Simulation summary

TlBa2RuO6 [C2/m] | DFT (r2SCAN) | formation energy per atom -1.92 eV/atom
Mn5Ge3 [P6_3/mcm, #193], (10-12) facet | DFT (r2SCAN) | surface energy σ 1.15 J/m^2
xenotime-type HoAsO4 | Boltzmann equation in r²SCAN | proportion of κL due to wave-like phonon tunnelling at 300 K (Boltzmann equation, r2SCAN) 3.00 % | ratio of κL in the most conductive direction to that in the least conductive at 300 K (Boltzmann transport, r²SCAN) 1.28 | lattice thermal conductivity along the least conductive direction at 300 K (BTE, r2SCAN) 10.16 W/(m K) | r2SCAN BTE mode-averaged phonon linewidth normalized by frequency at 300 K 1.30 % | Tr(κL)/3 (r2SCAN, T = 300 K) 11.1 W/(m K)
SrMg2O3 [Immm, #71] | hybrid DFT (HSE06) | computed band gap 4.99 eV
stannite-type CuZn2GaSe4 | Boltzmann equation in r²SCAN | proportion of κL due to wave-like phonon tunnelling at 300 K (Boltzmann equation, r2SCAN) 1.86 % | ratio of κL in the most conductive direction to that in the least conductive at 300 K (Boltzmann transport, r²SCAN) 1.09 | lattice thermal conductivity along the least conductive direction at 300 K (BTE, r2SCAN) 9.13 W/(m K) | r2SCAN BTE mode-averaged phonon linewidth normalized by frequency at 300 K 1.37 % | mean κ_lat at T = 300 K obtained by solving the phonon Boltzmann equation with r2SCAN force constants 9.40 W/(m K)
MgCd2S3 [Cmc2_1, #36] | PBEsol, with HSE06's band energies | percentage of hole resistivity due to acoustic phonon scattering (rounded to the nearest 5%) 15 % | hole transport relaxation time τh 16 fs | hole mobility along the highest-mobility axis (full matrix elements) 19 cm²/Vs | absolute value of the Seebeck coefficient S at p = 10¹⁸ cm⁻³ (p-type, same model) 550 uV/K | valence-band DOS mass m*_DOS based on HSE06 band energies 1.79 m₀ | weighted hole mobility μ(m*_DOS/me)^(3/2) 42 cm²/Vs
Rb2Sb3Te6 [C2/m, #12], wavelength: 633, thickness: 10 | r²SCAN+rVV10, for the best-conducting or the mean polarisation (remark: above a zero of ε1 at 0.59 eV that is too damped to count) | ħω_p of the lowest plasmon (most conductive polarisation or polarisation average) 6.27 eV
Ni4GaGe3 [Pmc2_1, #26] | r²SCAN+rVV10 | bulk modulus K 156 GPa
SbCl5 [P6_3/mmc, #194] | HSE06 with spin-orbit coupling where it matters, over all directions | electron effective mass m* 0.48 m₀
Rb2Sn2S3 [I2_13, #199] | r²SCAN+rVV10 | formation energy per atom -0.91 eV/atom
K3V5O14 [P31m, #157] | r²SCAN+rVV10 | density ρ 3.14 g/cc | energy above the convex hull of competing phases -8 meV/atom | cohesive energy 5.63 eV/atom
NbI2Br2 [Immm, #71], (010) facet | r²SCAN+rVV10 | surface energy σ 0.16 J/m^2
CuAu-I ordered InGaAs2 [P-4m2, #115] | r²SCAN+rVV10 with independent particles and HSE06's gap, at long wavelengths | zero-frequency birefringence at the independent-particle level 0.016 | long-wavelength refractive index (IPA) 3.39
Y4O4S3 [Amm2] | HSE06 with spin-orbit coupling | ΔEg (smallest vertical gap minus band gap, HSE06 with SOC) 0.00 eV | SOC-induced band gap narrowing (HSE06) 0.00 eV
Ta2V3Si [P6_3/mmc, #194] | revTPSS | density ρ 10.47 g/cc | density of states at the Fermi energy 0.89 per eV per atom
YHfPt6 [P4/mmm, #123] | DFT (r2SCAN) | formation energy per atom -1.14 eV/atom
In3AlN4 [Pmn2_1, #31] | DFT (r2SCAN) | formation energy per atom -0.47 eV/atom
Cu2MgGeTe4 [I-42m] | r²SCAN+rVV10 | bulk modulus K 53 GPa
CaPb3Te4 [Cmmm, #65] | strained cells' stresses (r²SCAN+rVV10) | input longitudinal modulus for the AMSET calculation 79 GPa
CaCuIn2 [Cmcm], (041) surface | DFT (r2SCAN) | work function φ 3.60 eV
CsAuCl4 [C2/c], (111) surface | r²SCAN+rVV10 | ionization potential (IP) 7.44 eV
ScZr2In [I4/mmm, #139] | DFT (r2SCAN) | atomic volume 22.5 Å3/atom
LiVN2 [Pna2_1, #33] | DFT (r2SCAN) | bulk modulus K 87 GPa
orthorhombic LiGaSe2 | strained cells' levels (r²SCAN, without spin-orbit coupling) | electron deformation potential 3.5 eV
MnPd7 [Fm-3m, #225] | r²SCAN+rVV10 | atomic volume 14.7 Å3/atom
In2S5 [C2/m, #12] | HSE06 with spin-orbit coupling | ΔEg (smallest vertical gap minus band gap, HSE06 with SOC) 0.25 eV | SOC-induced band gap narrowing (HSE06) 0.00 eV
Sc2ZrCo9 [R-3m, #166] | DFT (r2SCAN) | total magnetic moment per atom 1.00 μB per atom
CaAg2S2 [P4_12_12, #92] | r²SCAN+rVV10 | total magnetic moment per atom 0.00 μB per atom
AgPtO2 [P2/m, #10] | DFT (r2SCAN) | atomic volume 13.5 Å3/atom
Cu5FeO8 [F-43m, #216] | r²SCAN+U | maximum atomic magnetic moment μ_max 3.72 Bohr magnetons | magnetisation μ0M 0.25 T | energy gain of the FM state over the most stable alternative spin configuration -86 meV per magnetic atom
SrNb4VO12 [P1] | r²SCAN+U | formation energy per atom -2.96 eV/atom
Sc4MgIn3 [Pmma, #51], (110) facet | DFT (r2SCAN) | surface energy σ 1.26 J/m^2